DFT results

Compound & Case & Method & Remark & Infrared intensity (per cell, summed over both in-plane directions) [km/mol] \\
\hline
α-cristobalite SiO$_{2}$(101) surface with 4.9 single silanol groups per nm² & band of the antisymmetric C-H stretch of CH3 bonded to Al (4 modes per cell) at the reacting site after the step Hf-O-H* + AlMe3 → Hf-O-AlMe2* + CH4 (earlier: HfCl4 binds at O-H and loses Cl as HCl, then H2O replaces the grafted group's Cl with OH, releasing HCl (three times)), 1.6 nm² cell & GGA-PBEsol & not checked against measurements; the product may have lower forms; rough, from few k-points & 42 \\